Fe-Co-In compound Fe<sub>4</sub>CoIn<sub>2</sub> [R-3m], -1.5% uniaxial strain along [0001] by PBEsol -> density of states within about 0.2 eV of the Fermi energy 0.649 states/eV per atom, spin polarization P close to the Fermi level -19.92 %, maximum site-projected spin moment 2.426 Bohr magnetons, total energy per atom referenced to zero strain 2.233 meV atom⁻¹, σ (uniaxial, tension positive) -3.603 GPa
C<sub>16</sub>H<sub>8</sub>N<sub>2</sub> [P-1], at 1 GPa by LDA -> calculated bandgap energy 1.38 eV